Calculated properties

A neutral vacant gallium site (VGa) (next to 2 As and 2 P) in InGa$_2$PAs$_2$ (#8) (36-atom cell) was studied in vdW-DF2, where its calculated width of the largest electronic gap close to E$_F$ equals 0.212 eV and its calculated E$_{LUMO}$ − E$_{HOMO}$ equals 0.000 eV. Neutral antisite selenium on the sulfur sublattice (SeS) (site 5 of 6) in HgZn$_3$S$_3$Se (#160) (48-atom cell) was studied in ωB97X, where its calculated width of the largest electronic gap close to E$_F$ equals 6.190 eV and its calculated E$_{LUMO}$ − E$_{HOMO}$ equals 6.190 eV.